DFT results

InBe₂Si₂N₅ in C2, no. 5, (101) surface plane | r2SCAN | valence band maximum below the vacuum level: 5.5 eV
V₂Zn₂Ag₃CaO₁₂ in Pn3̄, no. 201, (110) surface plane | r2SCAN | specific surface energy: 0.8 J/m^2